DFT results

1. Ca₂NiRh₄Sb₃ (P4̄m2, tetragonal): DFT (r2SCAN) principal EFG component Vzz at the Ca site 0.84 ×10²¹ V/m², EFG asymmetry parameter η at the Ca site 0.73, Ca quadrupolar coupling constant CQ (absolute value) 0.824 MHz, max. NQR freq. (Ca) 0.167 MHz, principal EFG component Vzz at the Ni site 0.52 ×10²¹ V/m², EFG asymmetry parameter η at the Ni site 0.00
2. CaAu2Zn3 (C2/m): DFT (r2SCAN) volume-normalized absorption cross section of a small nanosphere in water (400–700 nm) 20 μm²/μm³, volume-normalized absorption cross section of a small nanosphere in water (700–1350 nm) 2.7 μm²/μm³
3. Y₄Ni₂SnGe₄ (C2/m, monoclinic): DFT (r2SCAN) 4d orbital population per Y atom (occupied states) 2.2, DOS-weighted average of E − EF over occupied Y 4d states -2.64 eV, 3d orbital population per Ni atom (occupied states) 8.9, DOS-weighted average of E − EF over occupied Ni 3d states -2.05 eV, 5s orbital population per Sn atom (occupied states) 1.4, DOS-weighted average of E − EF over occupied Sn 5s states -7.66 eV
4. Rb2Ni3Se4 (Fmmm): hybrid DFT (HSE06) calculated band-gap energy 1.7 eV
5. La₁₄ZnIn (P4/mmm, tetragonal): DFT (r2SCAN) net magnetic moment μ 0.0 μ_B/atom
6. La₃NiAl₂O₉ (P3̄m1, trigonal): r²SCAN+U volume-normalized absorption cross section of a small nanosphere in water (400–700 nm) 3.1 μm²/μm³, volume-normalized absorption cross section of a small nanosphere in water (700–1350 nm) 7.5 μm²/μm³
7. ThPtGa (P6̄2m, hexagonal): DFT (r2SCAN) single-crystal elastic constant C11 180 GPa, single-crystal elastic constant C12 75.3 GPa, single-crystal elastic constant C13 116 GPa, single-crystal elastic constant C33 216 GPa, single-crystal elastic constant C44 54.7 GPa
8. Y₂Ni₅Si₄ (Fmmm, orthorhombic): DFT (r2SCAN) average Bader volume of Y 14.9 Å3, average Bader volume of Ni 14.7 Å3, average Bader volume of Si 14.4 Å3